β-aluminum titanate
functional: TASK
hole effective mass mh* harmonically averaged over directions: 1.078 mₑ

Hf4S9SeSn (P3m1), at 4 GPa
functional: rev-vdW-DF2
remark: doubtful: the gap is so narrow that the bands may be inverted
hole effective mass mh* harmonically averaged over directions: 0.301 mₑ

Ag2CdGeS3Se (Cm)
functional: BLYP
remark: doubtful
hole effective mass mh* harmonically averaged over directions: 0.250 mₑ

Tl2SnF2Cl4 (C2/m), +2% biaxial strain in the (001) plane, other dimensions held
functional: rev-vdW-DF2
hole effective mass mh* harmonically averaged over directions: 0.864 mₑ
E_strained − E_unstrained: 0.971 meV/atom
mean in-plane normal stress in the tension-positive convention: 0.592 GPa

C4H3Cl2NS (P21/c), at 3 GPa
functional: TASK
hole effective mass mh* harmonically averaged over directions: 1.928 mₑ

C56H62Sn2 (P-1)
functional: DFT-LDA
hole effective mass mh* harmonically averaged over directions: 0.821 mₑ

CdSeSnTe (P63mc), on the lattice of SnZnSeTe
functional: rev-vdW-DF2
remark: doubtful: the gap is so narrow that the bands may be inverted
hole effective mass mh* harmonically averaged over directions: 0.351 mₑ

Al3F4GaS4 (P3m1)
functional: DFT-LDA
hole effective mass mh* harmonically averaged over directions: 1.916 mₑ

Mo3WTe8 (Imm2), -0.75% biaxial strain in the (010) plane
functional: rev-vdW-DF2
remark: doubtful
hole effective mass mh* harmonically averaged over directions: 0.658 mₑ

C3H6N8O6 (P-1)
functional: HSE06+D3(BJ)
remark: doubtful
hole effective mass mh* harmonically averaged over directions: 5.265 mₑ

Al3AsGa4P6 (R3m), +0.5% biaxial strain in the (10-10) plane
functional: DFT (PBEsol)
hole effective mass mh* harmonically averaged over directions: 0.324 mₑ
E_strained − E_unstrained: 0.488 meV/atom
mean in-plane normal stress in the tension-positive convention: 0.842 GPa

Ga2S3 (I41md), +2% uniaxial strain along [001]
functional: mTASK
hole effective mass mh* harmonically averaged over directions: 0.763 mₑ

Cd3Mg2SSe4 (R3m)
functional: r2SCAN meta-GGA
hole effective mass mh* harmonically averaged over directions: 0.427 mₑ

ZrTi3O8 (zirconium titanium oxide) (Pm), -2.4% uniaxial strain along [010]
functional: r2SCAN meta-GGA
hole effective mass mh* harmonically averaged over directions: 1.666 mₑ
E_strained − E_unstrained: 7.692 meV/atom
uniaxial stress (tension positive): -8.310 GPa

sodium hydrogen selenide (P21/m), +1.5% shear strain between [001] and [010]
functional: optB86b-vdW
hole effective mass mh* harmonically averaged over directions: 0.672 mₑ

Ca2O3S3Zr2 (Fmm2)
functional: r2SCAN meta-GGA
hole effective mass mh* harmonically averaged over directions: 0.814 mₑ

La2AgAuO4 (P-1)
functional: PBEsol+D3(BJ)
remark: doubtful
hole effective mass mh* harmonically averaged over directions: 0.862 mₑ

1T-hafnium diselenide, +4.5% uniaxial strain along [1-100], other dimensions held
functional: r2SCAN+D3(BJ)
hole effective mass mh* harmonically averaged over directions: 0.606 mₑ
uniaxial stress (tension positive): 5.186 GPa

face-centered cubic xenon
functional: mTASK
remark: doubtful
hole effective mass mh* harmonically averaged over directions: 1.954 mₑ

silver thiophosphate (Pmn21), +2.25% shear strain between [001] and [010]
functional: r2SCAN meta-GGA
hole effective mass mh* harmonically averaged over directions: 0.936 mₑ
E_strained − E_unstrained: 0.408 meV/atom
shear stress: 0.262 GPa

LiVSe2 (lithium vanadium selenide) (R3m), +0.75% biaxial strain in the (0001) plane
functional: DFT-LDA
hole effective mass mh* harmonically averaged over directions: 1.197 mₑ
E_strained − E_unstrained: 0.954 meV/atom
mean in-plane normal stress in the tension-positive convention: 1.370 GPa

ScInAl2O6 (scandium indium aluminum oxide) (P-3m1)
functional: DFT (PBEsol)
hole effective mass mh* harmonically averaged over directions: 1.560 mₑ
Hill-averaged shear modulus GH: 97.18 GPa
Young's modulus E in the Hill approximation: 251.2 GPa
C11: 311.5 GPa
C12: 150.3 GPa

Cl3FMgTl2 (Immm)
functional: DFT (PBEsol)
hole effective mass mh* harmonically averaged over directions: 0.593 mₑ

LiAgIn2Se4 (lithium silver indium selenide) (I-4), -1% biaxial strain in the (100) plane
functional: AM05
hole effective mass mh* harmonically averaged over directions: 0.414 mₑ